First-principles data

HfZrTiPd₄As₄ (Pm, no. 6) by HSE06 with spin–orbit coupling => thermopower S (undoped, T = 300 K) 3 uV/K, thermopower S (undoped, T = 600 K) 6 uV/K, thermopower S (undoped, T = 900 K) 11 uV/K